First-principles data

We ran r2SCAN+rVV10 on a bilayer of ZrSSe (S-Zr-Se from the bottom) with its upper layer shifted 1/6 of the cell's long diagonal from AbC CaB stacking (sites lettered from the bottom, anions in capitals, AbC AbC is at 1/3) (remark: not checked against measurements) and found that its E − E(AbC AbC) is 50.38 meV per unit cell, its interlayer spacing d (between the facing atomic planes) is 3.393 Å and its electrostatic potential of the top vacuum region relative to the bottom one is -141.7 mV.
We ran rev-vdW-DF2 on a SnSSe (Se-Sn-S from the bottom) on SnS₂ bilayer midway between AbC AbC and AbC BcA stacking (stacking listed bottom to top, anions in uppercase, layers strained to a common in-plane lattice constant) (remark: not checked against measurements; sensitive to the choice of valence shells) and found that its E − E(AbC AbC) is 26.54 meV per unit cell and its interlayer spacing d (between the facing atomic planes) is 3.151 Å.
We ran rev-vdW-DF2 on a bilayer of HfSSe (Se-Hf-S from the bottom) on HfS2 midway between AbC AbC and AbC BcA stacking (sites lettered from the bottom, anions in capitals, strained to a common lattice) (remark: not checked against measurements; sensitive to the choice of valence shells) and found that its E − E(AbC AbC) is 27.25 meV per unit cell and its interlayer spacing d (between the facing atomic planes) is 3.157 Å.
When parallel bilayer PbCl₂ (CdI₂ prototype) in the laterally shifted AbC BcA stacking (sites labeled bottom to top, uppercase for anions and lowercase for cations) is calculated with rev-vdW-DF2 (remark: not checked against measurements), the E − E(AbC AbC) is -14.39 meV per unit cell, the interlayer spacing d (between the facing atomic planes) is 2.665 Å, the frequency of the shearing vibration between rigid layers is 18.8 cm⁻¹ and the LB mode frequency (rigid-layer approximation) is 25.7 cm⁻¹.
When a parallel bilayer of MgCl2 on HfS2 with its upper layer shifted 5/6 of the cell's long diagonal from AbC CaB stacking (bottom-up stacking notation with anions in capitals, lattice-matched by strain, the AbC AbC registry lies at 1/3) is calculated with r2SCAN+rVV10 (remark: not checked against measurements), the E − E(AbC AbC) is 36.17 meV per unit cell, the interlayer spacing d (between the facing atomic planes) is 3.447 Å and the electrostatic potential of the top vacuum region relative to the bottom one is 77.0 mV.
When a HfSSe (Se-Hf-S from the bottom) on ZrS₂ bilayer midway between AbC AbC and AbC BcA stacking (stacking listed bottom to top, anions in uppercase, layers strained to a common in-plane lattice constant) is calculated with rev-vdW-DF2 (remark: not checked against measurements; sensitive to the choice of valence shells), the E − E(AbC AbC) is 29.04 meV per unit cell and the interlayer spacing d (between the facing atomic planes) is 3.131 Å.
We ran LDA on the AbC CaB stacking of parallel MgBr₂ on HfSe₂ (stacking listed bottom to top, anions in uppercase, layers strained to a common in-plane lattice constant) (remark: not checked against measurements) and found that its E − E(AbC AbC) is 54.51 meV per unit cell, its interlayer spacing d (between the facing atomic planes) is 3.678 Å and its electrostatic potential of the top vacuum region relative to the bottom one is 125.4 mV.